First-principles data

Q: What does PBE give for the (1 1 1) B2 YAg surface?
A: The surface energy σ is 1.08 J/m^2.